crystal; symmetry; system; functional; result
Au₂Al₂Se₃Te; #5; external pressure of 4 GPa; DD-r²SCANH; calculated minimum direct energy gap 2.431 eV
FeIr3; P4/mmm; +2.25% biaxial strain in the (001) plane, other dimensions held; DFT (PBEsol); "electronic DOS in a window of about ±0.4 eV centered on the Fermi energy 1.118 states/eV per atom; highest Γ-point phonon frequency of the simulation cell 213.8 cm^-1; largest local magnetic moment (spin contribution) 2.581 μB; total energy per atom referenced to zero strain 28.42 meV/atom; mean in-plane normal stress in the tension-positive convention 14.17 GPa"